Simulation summary

Calculations on the (100) surface of Ba2TiAs3 [Cmcm] (ending in BaAs over TiAs) with r2SCAN+rVV10 yield a half the trace of the surface stress tensor (tensile positive) of 0.7 N/m. Calculations on the (10-11) facet of MgIn2N2 (magnesium indium nitride) [R-3m] (In-terminated, with N beneath) with DFT (r2SCAN) yield a half the trace of the surface stress tensor (tensile positive) of 1.1 N/m.